formula, space group, case, method, remark, ΔE_sub [eV]
Ti4ZnInN2, No. 187, "B-for-N substitution (B_N), 1/8 substitution", hybrid DFT (HSE06), -, 2.3
LiMnSb, No. 129, "Se-for-Sb substitution (Se_Sb), 1/8 substitution", SOGGA, doubtful: it includes the strain energy of another functional's geometry, -0.8